Calculated properties

[r²SCAN] tetragonal Pd12Sn3Bi (space group #123): small-sphere absorption in water over the 400–700 nm range = 13 μm²/μm³, small-sphere absorption in water over the 700–1350 nm range = 2.6 μm²/μm³
[r²SCAN] monoclinic Y8RuAg2 (space group #12): nearest-neighbour Y–Ru distance = 2.86 Å, nearest-neighbour Y–Ag distance = 2.87 Å
[r²SCAN+rVV10] monoclinic C6H6S5 (space group #14): mean Bader atomic volume of carbon = 9.5 Å3, mean Bader atomic volume of hydrogen = 6.4 Å3, mean Bader atomic volume of sulfur = 24.9 Å3
[r²SCAN] AgNpZrS4 (space group Imma): bandgap calculated with spin–orbit coupling (SOC) = 0.00 eV
[r²SCAN] orthorhombic Y2AuGa3 (space group #69): DOS at the Fermi level (SOC included) = 0.44 per eV per atom
[HSE06] MnFe2PtN (space group P4/mmm): theoretical Eg = 0.0 eV
[r²SCAN+U shifted to the HSE06 gap] monoclinic Ba3Mn2Ge4O14 (space group #5): direct absorption onset at α = 1 μm⁻¹ = 3.51 eV, theoretical onset–gap separation (E_onset − E_gap) = 0.28 eV, direct absorption onset at α = 10 μm⁻¹ = 4.59 eV, direct optical absorption coefficient α at λ = 589 nm = 0.00 per μm, limiting efficiency of a 0.5-micrometre-thick solar cell based on the direct absorption spectrum = 1.3 %
[r²SCAN] tetragonal Hf5MnSn2 (space group #140): smallest hafnium–hafnium separation d_min = 2.74 Å, nearest-neighbour Hf–Mn distance = 2.74 Å, smallest manganese–manganese separation d_min = 2.74 Å, nearest-neighbour Hf–Sn distance = 2.90 Å
[HSE06] monoclinic C17H11N3O3 (space group #4): theoretical Eg = 2.7 eV
[r²SCAN+rVV10] orthorhombic AuTe2I (space group #51): elastic shear modulus = 15.1 GPa, E = 40.1 GPa, Poisson ratio = 0.33, ρ = 7.76 g/cc, hydrostatic bulk modulus = 37.3 GPa, A^U = 2.0
[r²SCAN] orthorhombic V12AuGa3 (space group #47): B0 = 139 GPa
[r²SCAN+rVV10] RbSO2Br (space group Pmmn): Pugh's ductility index (B/G) = 2.82, longitudinal sound velocity = 2.67 km s⁻¹, transverse sound velocity = 1.31 km s⁻¹, Debye-averaged speed of sound = 1.47 km s⁻¹, characteristic Debye temperature Θ = 153 K, minimum lattice thermal conductivity = 0.36 W m-1 K-1
[r²SCAN] orthorhombic Y3Cu4Ge2Si2 (space group #71): reflectivity (450 nm) = 46 %, reflectivity (550 nm) = 45 %, reflectivity (633 nm) = 48 %, reflectivity (650 nm) = 49 %
[r²SCAN] tetragonal Zr2NbPt (space group #123): partial DOS of Zr 4d states at EF per eV and Zr atom = 0.64, partial DOS of Nb 4d states at EF per eV and Nb atom = 1.38, partial DOS of Pt 5d states at EF per eV and Pt atom = 0.22
[r²SCAN] Y2AgAl (space group P4/mmm) (remark: metallic, and in good metals electrons carry most of the heat): Pugh's ductility index (B/G) = 1.91, longitudinal sound velocity = 4.62 km s⁻¹, transverse sound velocity = 2.57 km s⁻¹, Debye-averaged speed of sound = 2.86 km s⁻¹, characteristic Debye temperature Θ = 296 K, minimum lattice thermal conductivity = 0.66 W m-1 K-1
[r²SCAN] tetragonal CoRh2Ir (space group #139): logarithmic volume derivative of the magnetic moment = 1.01, hydrostatic bulk modulus = 270 GPa
[r²SCAN+rVV10] monoclinic BaAuSbSe3 (space group #11): DOS effective mass md* of the conduction band = 0.96 m₀, effective density of states for electrons at room temperature = 2.3e+19 per cm³, energy of the next conduction band above the lowest one = 0.35 eV, effective hole mass = 1.1 m₀, valence-band density-of-states effective mass = 2.7 m₀, NV (300 K) = 1.1e+20 per cm³
[r²SCAN+rVV10] BaTe2F10 (space group C2/c): C11 = 57.4 GPa, C12 = 24.3 GPa, C13 = 22.4 GPa, C22 = 67.8 GPa, C23 = 26.7 GPa, C33 = 46.4 GPa
[r²SCAN+rVV10] orthorhombic Sr5As4 (space group #64): mean Bader atomic volume of strontium = 20.6 Å3, mean Bader atomic volume of arsenic = 40.7 Å3
[r²SCAN shifted to the HSE06 gap] cubic ordered Rb0.25Li0.75PaO3 (space group #204): direct absorption onset at α = 10 μm⁻¹ = 5.73 eV, direct optical absorption coefficient α at λ = 589 nm = 0.00 per μm, limiting efficiency of a 0.5-micrometre-thick solar cell based on the direct absorption spectrum = 0.0 %
[r²SCAN+rVV10] rhombohedral Pd3AuTe6 (space group #146): interband ε2 at 0.5 eV = 101, interband ε2 at 0.75 eV = 64, interband ε2 at 1 eV = 38, interband ε2 at 1.25 eV = 28, interband ε2 at 1.5 eV = 23, interband ε2 at 2 eV = 21
[r²SCAN] monoclinic V4P3 (space group #12): ΔHf = -0.9 eV/atom
[r²SCAN+U] PbNi2F9 (space group C2): ΔE_hull = 59 meV atom⁻¹, ρ = 5.45 g/cc, energy of formation including the spin-orbit interaction = -1.992 eV/atom
[r²SCAN] tetragonal NiRuRh2 (space group #123): C11 = 518 GPa, C12 = 113 GPa, C13 = 191 GPa, C33 = 391 GPa, C44 = 183 GPa, C66 = 127 GPa
[r²SCAN] Hf6NiSn2 (space group P-62m): number of 5d electrons per hafnium atom in filled states = 3.1, EF-referenced center of mass of the occupied Hf 5d partial DOS = -1.77 eV, number of 3d electrons per nickel atom in filled states = 8.7, EF-referenced center of mass of the occupied Ni 3d partial DOS = -2.78 eV, number of 5s electrons per tin atom in filled states = 1.3, EF-referenced center of mass of the occupied Sn 5s partial DOS = -8.11 eV
[r²SCAN+rVV10] Cs2FeGaS4 (space group C2): mean atomic volume = 30 Å³ per atom
[HSE06] monoclinic Ba2ZnBiP (space group #11): theoretical direct band gap = 0.82 eV, bandgap calculated with spin–orbit coupling (SOC) = 0.62 eV, theoretical minimum direct band gap with spin-orbit coupling = 0.66 eV
[r²SCAN+rVV10] monoclinic Sb2Te2O7 (space group #12): theoretical Eg = 2.8 eV
[r²SCAN] orthorhombic La3RuN (space group #62): interband ε2 at 0.5 eV = 63, interband ε2 at 0.75 eV = 35, interband ε2 at 1 eV = 21, interband ε2 at 1.25 eV = 19, interband ε2 at 1.5 eV = 18, interband ε2 at 2 eV = 18
[r²SCAN] KRu2P2 (space group I4/mmm): mean Bader atomic volume of potassium = 20.6 Å3, mean Bader atomic volume of ruthenium = 17.9 Å3, mean Bader atomic volume of phosphorus = 22.4 Å3
[r²SCAN+rVV10] Rb3CePu3S8 (space group R-3m): partial DOS of Ce 5d states at EF per eV and Ce atom = 0.006, partial DOS of Ce 4f states at EF per eV and Ce atom = 5.33, partial DOS of Pu 6d states at EF per eV and Pu atom = 0.032, partial DOS of Pu 5f states at EF per eV and Pu atom = 2.49, partial DOS of S 3p states at EF per eV and S atom = 0.032
[r²SCAN+rVV10] rhombohedral Rb2K2HgBi2 (space group #166): hole eff. mass (ab plane) = 1.8 m₀, hole effective mass along the c axis = 2.3 m₀